r2SCAN + one-dimensional multiphonon theory with HSE06 coupling predicts that Pt on Hf's site in HfZrO4 in Pc (net spin 1 μB at charge +1 and 0 μB at charge 0) (remark: the host also self-traps holes; from an extrapolated curve; such values missed their lab check badly, and real capture can be far faster) has a σ<sub>p</sub>(T = 300 K) for direct multiphonon capture of a hole at a defect of charge 0 of 3.4e-15 cm².

r2SCAN + one-dimensional multiphonon theory with HSE06 coupling predicts that Re<sub>Ga</sub> in wurtzite gallium mononitride in No. 186 (spin magnetic moments of 1 and 0 μB in charge states +1 and 0, respectively) (remark: one charge would lose its carrier to a band; other routes probably dominate; such values missed their lab check badly, and real capture can be far faster) has a direct nonradiative multiphonon electron capture cross section at T = 300 K, initial charge state +1 of 6.3e-21 cm².

DD-r2SCAN + one-dimensional multiphonon theory with HSE06 coupling gives C<sub>O</sub> in monoclinic hafnium(IV) oxide in No. 14 (at the O site with 3 Hf neighbors (average distance 2.08 Å), spin moment 1 μB in the +1 charge state and 0 μB in the 0 charge state, with the 0 charge state in a metastable structure) (remark: it has rearranged away from the named sites; one charge is never the lowest (negative U); the carrier changes its orbital on the way; other routes probably dominate; depends on where the coupling is taken; such values missed their lab check badly, and real capture can be far faster) a direct nonradiative multiphonon electron capture cross section at T = 300 K, initial charge state +1 of 3.2e-20 cm².

HSE06 + one-dimensional multiphonon theory predicts that Rh<sub>i</sub> in β-trisilicon tetranitride (spin magnetic moments of 1 and 2 μB in charge states +2 and +1, respectively) (remark: other routes probably dominate; such values missed their lab check badly, and real capture can be far faster) has a σ<sub>p</sub>(T = 300 K) for direct multiphonon capture of a hole at a defect of charge +1 of 6.5e-22 cm², a σ<sub>p</sub>(T = 150 K) for direct multiphonon capture of a hole at a defect of charge +1 of 4.8e-23 cm², a σ<sub>p</sub>(T = 450 K) for direct multiphonon capture of a hole at a defect of charge +1 of 2.1e-21 cm², a nonradiative hole capture coefficient at 300 K, direct multiphonon emission, for a centre initially in charge state +1 of 7.6e-15 cm³/s and an E<sub>a</sub> of the hole-capture cross-section σ<sub>p</sub>(T) around 300 K (initial charge state q = +1) of 0.08 eV.